Calculated properties

compound & symmetry & case & method & remark & plasma energy ħω_p from σ$_1$(ω) below 0.5 eV in dynamical mean-field theory [eV] \\
\hline
Ni & - & double counting: fixed, kelvin: 600, wavelength: 555 & r²SCAN+DMFT at 600 K with a fixed double counting, paramagnetic, from the conductivity under 0.5 eV & - & 6.03 \\
Mn$_7$InN$_2$ & P4/mmm & - & r²SCAN+DMFT at 600 K with no U on the anions and a fixed double counting, paramagnetic, from the conductivity under 0.5 eV & - & 3.23 \\
full-Heusler Co$_2$VSi & - & - & r²SCAN+DMFT at 600 K with a fixed double counting, paramagnetic, from the conductivity under 0.5 eV & - & 3.75 \\
TiFeAs & P$\bar{6}$2m & - & r²SCAN+DMFT at 600 K with no U on the anions and a fixed double counting, paramagnetic, from the conductivity under 0.5 eV & - & 3.08 \\
FeB-type MnB & Pnma & - & r²SCAN+DMFT at 600 K with a fixed double counting, paramagnetic, from the conductivity under 0.5 eV & - & 4.53 \\
TbFe2Ge2 & I4/mmm & - & r²SCAN+DMFT at 600 K with a fixed double counting, paramagnetic, from the conductivity under 0.5 eV & - & 3.33 \\
Mn$_2$Fe$_3$Ga$_3$ & Pmmm & - & r²SCAN+DMFT at 600 K with a fixed double counting, paramagnetic, from the conductivity under 0.5 eV & - & 3.84 \\
fcc CoH & - & - & r²SCAN+DMFT at 600 K with a fixed double counting, paramagnetic, from the conductivity under 0.5 eV & - & 4.52 \\
Zr$_3$Co$_8$Cu & R3m & - & r²SCAN+DMFT at 600 K with a fixed double counting, paramagnetic, from the conductivity under 0.5 eV & - & 4.35 \\
Tb$_3$Co$_2$Ge$_3$ & Cmcm & - & r²SCAN+DMFT at 600 K with a fixed double counting, paramagnetic, from the conductivity under 0.5 eV & - & 2.96 \\
CsFe2As2 & I4/mmm & - & r²SCAN+DMFT at 600 K with no U on the anions and a fixed double counting, paramagnetic, from the conductivity under 0.5 eV & as a metal, which may be false & 2.22 \\
L21 Fe$_2$TiGa & - & - & r²SCAN+DMFT at 600 K with a fixed double counting, paramagnetic, from the conductivity under 0.5 eV & - & 3.01 \\
BaNiN & Pnma & - & r²SCAN+DMFT at 600 K with no U on the anions, paramagnetic, from the conductivity under 0.5 eV & - & 2.30 \\
AgRuO4 & I41/a & - & r²SCAN+DMFT at 600 K with no U on the anions, paramagnetic, from the conductivity under 0.5 eV & - & 2.22 \\